With one-shot HSE06 on r2SCAN+rVV10 orbitals and geometries, we obtain for an unsupported (111) nanosheet comprising 3 cationic layers of m-Hf0.5Zr0.5O2 (P21/c) (layer-by-layer Hf/Zr alternation, 4 O per surface exchanged for F (2 F per O) in a 49 Å² cell) (remark: not checked against measurements; the k-mesh can miss a band edge) a mean ionization potential (IP) of the top and bottom surfaces of 10.84 eV, a mean electron affinity of the two faces of 4.85 eV and a theoretical band gap E_g (counting any surface states) of 5.99 eV.
Calculations on a free-standing (001) film of 6 cation layers cut from polar orthorhombic (Pca21) HfO2 (polar axis c, with 4 H2O taken up on each face per 26 Å² cell, faces named by its polarization as cut) with HSE06 on r2SCAN+rVV10 geometries (remark: not checked against measurements; the film left that phase as it relaxed, and what it became depends on the search; some molecules are loosely bound and turn easily; sensitive to the arrangement of H; the k-mesh can miss a band edge) yield an ionisation energy of the positively polarised face of 5.82 eV, an IE of the P⁻ face of 6.45 eV, an electron affinity χ of the positively poled surface of 1.04 eV, an electron affinity of the negative polar surface of 1.68 eV and a theoretical band gap E_g (counting any surface states) of 4.77 eV.
Calculations on a free-standing ZrO2 slab (parent phase: polar orthorhombic Pca21, orientation: (100), cation layers: 2) (bulk P ∥ c, clean slab) with HSE06 on r2SCAN+rVV10 geometries (remark: not checked against measurements; the film left that phase as it relaxed, and what it became depends on the search; the k-mesh can miss a band edge) yield a mean ionization potential (IP) of the top and bottom surfaces of 8.37 eV, a mean electron affinity of the two faces of 3.09 eV and a theoretical band gap E_g (counting any surface states) of 5.28 eV.
With HSE06 on r2SCAN+rVV10 geometries, we obtain for a (100)-cut slab of θ-Al2O3 (C2/m) with 8 cationic layers and vacuum on both sides (indexing cell: 11.8 × 2.9 × 5.6 Å, adsorbates: none) (remark: this method missed its lab check; the k-mesh can miss a band edge) an average bulk-referenced IP of the two surfaces of 7.81 eV.